First-principles data

At the r²SCAN level, a Zn atom (bonded to 4 O; 4.00 Å from the defect) at an O vacancy (charge 0; the missing O was bonded to 2 In and 1 Ga; nearest metals Ga at 1.2 Å, In at 1.8 Å, In at 2.6 Å, Ga at 3.3 Å and Zn at 3.6 Å) in low-density a-InGaZnO4 (ρ = 5.53 g/cm³) (remark: not checked against measurements; a learned potential made the glass; with the core hole its sign may differ) shows a Zn 1s XPS binding energy shift (initial-state approximation) referenced to the mean of all Zn sites in the defect-free film of -0.09 eV and an initial-state Zn 1s core-level shift (CLS) from the same atom's binding energy in the pristine structure of 0.07 eV.
According to r2SCAN ΔSCF on r2SCAN+rVV10 geometries, a Ga atom (in CH4GaO; bonded to O and C, and to 2 O of the surface) of the adsorbed product of the step O-GaMe2* + H2O → O-GaMe(OH)* + CH4 (earlier: GaMe3 binds at O-H and loses Me as CH4) on α-cristobalite SiO2(101) with 4.9 single silanols per nm² (coverage 0.61 per nm²) (remark: not checked against measurements; the product may have lower forms) has a ΔBE(Ga 2p3/2) relative to Ga bonded to 3 C in GaMe3(g) of 0.49 eV, an initial-state part of the Ga 2p3/2 shift (relative to Ga bonded to 3 C in gaseous GaMe3) of 0.69 eV and a final-state (screening) part of the Ga 2p3/2 shift (relative to Ga bonded to 3 C in gaseous GaMe3) of -0.20 eV.